{"compound": "BaPtH4", "space_group": "Immm", "method": "HSE06", "calculated band gap [eV]": 2.95}
{"compound": "Nb4VC2N3", "space_group": "P-6m2", "method": "PBEsol", "calculated band gap [eV]": 0.00}
{"compound": "Si3GeSn2", "space_group": "I-4m2", "system": "+3% biaxial strain in the (001) plane", "method": "B3LYP", "calculated band gap [eV]": 0.69}
{"compound": "9R-zinc monosulfide", "space_group": "R3m", "experimental value": "ZnS (sphalerite, F-43m): band gap 3.6 eV", "method": "SG4", "calculated band gap [eV]": 2.19}